## CsInCl2 in Cmcm, +4.5% shear strain between [100] and [001]
PBE results
average nearest-neighbor distance: 3.171 Å
shortest bond length from Cl to its first coordination sphere: 3.009 Å
maximum first-shell Cl–neighbour separation r_max: 3.565 Å

## HfSTe, sheet, +1.5% biaxial strain in its plane
PBE results
average nearest-neighbor distance: 2.696 Å
out-of-plane distance between the outermost atoms: 3.350 Å
shortest bond length from Hf to its first coordination sphere: 2.572 Å
maximum first-shell Hf–neighbour separation r_max: 2.572 Å